First-principles data

At the DFT-HSE06 level, tetragonal BiPd₄Ba₂As₃ in P-4m2 shows a calculated band-gap energy of 0.0 eV.
According to DFT-r2SCAN, Rh2O3(II)-type indium sesquioxide has an electron occupation of the 5s subshell per indium atom of 0.6, an occupied In 5s band center relative to the valence band maximum of -4.44 eV, an electron occupation of the 5p subshell per indium atom of 0.7, an occupied In 5p band center relative to the valence band maximum of -2.73 eV, an electron occupation of the 2p subshell per oxygen atom of 4.9 and an occupied O 2p band center relative to the valence band maximum of -1.80 eV.
At the DFT-r2SCAN level, monoclinic LaNa₉Si₄S₁₂ in C2 shows an effective mass of electrons of 4.20 mₑ.
At the r²SCAN shifted to the HSE06 gap level, Sc2O2Se in P-3m1 shows a n(E ⊥ c) at 589 nm of 2.65 and a refractive index along the c axis at 589 nm of 2.71.